| formula | symmetry | case | method | remark | result |
|---|---|---|---|---|---|
| LaYCu2S2Te2 | Pc | - | r2SCAN+SOC | - | formation energy -1.43 eV per atom |
| PtPdAl | Pnma | neutral Pt-on-Pd antisite, 24-atom cell, from the pure elements | SCAN | doubtful: it includes the strain energy of another functional's geometry | formation energy -0.11 eV |
| HfZr3S7Se | P3m1 | neutral Zr vacancy (site 1 of 3), 36-atom cell, from the pure elements | rev-vdW-DF2 | - | formation energy 7.16 eV |
| hexagonal Ta₄InC₂As | #187 | V(As)⁰, relative to the pure elements, supercell of 32 atoms | r²SCAN | - | formation energy 2.18 eV |
| tetragonal Nb₃ZnMgIn | #139 | - | DFT-LDA | - | density of states within about 0.4 eV of the Fermi level 0.529 states/eV per atom |
| monoclinic Mn₄PdPtNi₆ | #12 | - | r²SCAN | - | formation energy -0.26 eV per atom |
| LuBiO4 | C2/c | neutral Lu vacancy, 24-atom cell | revTPSS | - | net spin moment of the cell 3 μB; largest spin moment on one atom 0.641 μB |
| Fe5Ni7 | C2/m | (100) surface, 15.8 Å film | EAM (force field) | - | surface energy 1.73 J/m² |